Simulation summary

We ran transition-state theory on HSE06-D3(BJ)//r²SCAN+rVV10 on the reaction RuO4 → RuO4* (with its Ru=O added across a bond of the surface's Si, which opens) on amorphous SiO₂ slab terminated by 4.1 F per nm² (at a gas pressure of 10 Pa, in a 1.45 nm² simulation cell) (remark: r2SCAN+rVV10 missed its lab check on sticking probabilities; a higher saddle may lie on the way; an unconfirmed saddle; one patch of a glass that a learned potential made; the product is barely a minimum; the slab has a lower form; with estimated vibrations) and found that its log kb (base 10, backward reaction, s⁻¹) at 250 °C is 12.7.